Computed values

Task: estimate the rev-vdW-DF2 result for Ti₄Fe (I4/m, tetragonal).
Answer: electronic density of states near the Fermi level (within about 0.2 eV) 1.316 states/eV per atom